formula & symmetry & system & theory & remark & result \\
\hline
reaction Mo((CH3)3CN)2(N(CH3)2)2* → Mo(CH3C(CH2)(CH3)N)((CH3)3CN)(N(CH3)2)2* + H* on Si-terminated Mo5Si3(110) & - & - & RPBE//rev-vdW-DF2 & the barrier may be too low, as DFT didn't follow the whole path & transition-state energy referenced to the vapour-phase reactant 1.70 eV \\
clean Au(111) surface & - & band of the rock of CH3 bonded to Si (the highest in wavenumber of 3 such; 3 modes per cell) at the reacting site after the step SiMe3(NMe2) → SiMe3* + NMe2*, A$_{cell}$ = 1.2 nm² & DFT-PBEsol & not checked against measurements; the real surface's full reconstruction is left out; the product may have lower forms & infrared intensity I$_⊥$ (per cell, field perpendicular to the surface plane) 72 km/mol \\
wurtzite ZnO alloyed with Li and In at 16.7% and 16.7% of the cation sites, respectively & - & cell relaxed to zero stress, single Zn$_{32}$Li$_8$In$_8$O$_{48}$ SQS, all units switched together via the layered hexagonal phase & HSE06 on r²SCAN+rVV10 geometries & not checked against measurements & switching barrier E$_b$ 60.7 meV per formula unit \\
bare CoSi2(111), ending in a Si-Co-Si trilayer & - & surface Co atom (bonded to 7 Si, and to Si of the adsorbate; 0.4 Å below the adsorbate-free surface's top heavy atom) beside reacted SiBr4 (split into Br2Si (on Co and Si) and 2 × Br (on Co and Si)), coverage 0.91 per nm² & r²SCAN ΔSCF on r²SCAN+rVV10 geometries & its lab check passed, but had no case like this; other products may be lower & ΔBE(Co 2p3/2) vs. the substrate peak 0.09 eV; initial-state part of BE(Co 2p3/2) − BE(substrate Co 2p3/2) 0.21 eV; final-state term of ΔE$_B$(Co 2p3/2) relative to the substrate peak -0.12 eV \\
short-circuited asymmetric capacitor of tetragonal BaTiO$_3$ (001) (P4mm) on SrRuO$_3$(001) with SrO termination, topped by Au(001) & - & 17 cation planes ending in TiO$_2$, cubic perovskite SrRuO$_3$ and fcc Au electrodes coherently matched to the film, abrupt single-domain model, P pointing from the top interface toward the bottom, plane 1 next to the top interface & r²SCAN+rVV10 & not checked against measurements & mean Bader charge per cation in cation plane 13 2.30 e; mean Bader charge per cation in cation plane 14 1.56 e; mean Bader charge per cation in cation plane 15 2.30 e; mean Bader charge per cation in cation plane 16 1.56 e; mean Bader charge per cation in cation plane 17 2.29 e \\
F-43m AlAs containing 3.4×10²⁰ cm⁻³ of Te_As defects (1.56% of As sites) & - & neutral dopants in a periodic supercell, undoped r2SCAN lattice parameters, without SOC & TASK on r²SCAN geometries & not checked against measurements & Fermi level position above the CBM (pristine host, same electron density, compensating jellium) 0.233 eV \\
second transition state (TS2) of H$_3$O⁺-assisted hydrolytic cleavage of the Si–N bond in the Si3N4 cluster model SiF$_3$–NHSi(NH$_2$)$_3$ in water & - & 3 further explicit waters, etchant at 1 mol/L, associative path; at this point: H transfer & ωB97M-V/SMD//B3LYP-D4 & - & Wiberg bond order between the central Si and the leaving N 0.73; partial charge on the central Si from IAO population analysis 1.98 e; q$_{IAO}$(leaving N) -1.19 e \\
amorphous In-Ga-Zn oxide (In:Ga:Zn = 2:3:1) & - & O atom (bonded to 2 In and 1 Ga; 3.10 Å from the defect) at an O vacancy (charge 0; the missing O was bonded to 2 In and 2 Ga; nearest metals In at 1.9 Å, Ga at 1.9 Å, Ga at 2.4 Å, In at 2.4 Å and In at 3.6 Å) & DFT-r2SCAN & such values missed their lab check; a learned potential made the glass & ¹⁷O quadrupolar coupling constant C_Q 5.14 MHz; EFG asymmetry parameter η 0.12 \\
rutile O$_2$Sn & P4$_2$/mnm & substitutional Ni impurity at the Sn site (Ni$_\text{Sn}$), charge -1, spin 3/2, about D2h symmetry, nucleus: Sn with 6 O at 2.03 to 2.09 Å, 3.68 Å from the atom with the most spin, mean of 4 alike & PBEsol on HSE06 geometries & the ground state is unsure & spin density integrated over the atom's Voronoi cell 0.003 electrons \\
one Zn atom on free-standing monolayer 1H-MoS$_2$ with O substituting both S atoms of one column & - & - & HSE06+rVV10 on r²SCAN+rVV10 geometries & not checked against measurements & through-plane migration barrier across the sheet from the landing site 4.44 eV \\
Ga vacancy near the interface between Al$_2$SiO$_5$ and GaN(0001) & - & interface 1 between Ga-polar GaN (0001) and Al$_2$SiO$_5$, 3.5 Å into the GaN, site with 4 N bonds, ε$_F$ at VBM of GaN, α-Ga reference & DFT-r2SCAN & one site in one model; the defect moves or rebonds away from this site; includes a wider rearrangement of the stack; not converged with the cell's size; not checked against measurements & formation energy of the +3 charge state 3.55 eV; formation energy of the +2 charge state 4.49 eV \\
baddeleyite-type HfO$_2$ & - & Zr-S pair (Zr$_\text{Hf}$–S$_\text{O}$), O site (3 × Hf, 2.04–2.14 Å), q = +2 & DFT-r2SCAN & such values missed their lab check & initial-state O 1s core-level shift ΔE$_B$ with respect to the perfect crystal for the atom at 1.9 Å from the defect centre 2.75 eV; initial-state O 1s core-level shift ΔE$_B$ with respect to the perfect crystal for the atom at 2.3 Å from the defect centre 0.72 eV; initial-state O 1s core-level shift ΔE$_B$ with respect to the perfect crystal for the atom at 2.4 Å from the defect centre 0.60 eV; initial-state O 1s core-level shift ΔE$_B$ with respect to the perfect crystal for the atom at 2.5 Å from the defect centre 0.37 eV; initial-state O 1s core-level shift ΔE$_B$ with respect to the perfect crystal for the atom at 3.1 Å from the defect centre 0.48 eV; initial-state O 1s BE shift vs. pristine bulk (one atom at 3.3 Å from the defect center, lower-valued of 2 distinct environments there) 0.43 eV \\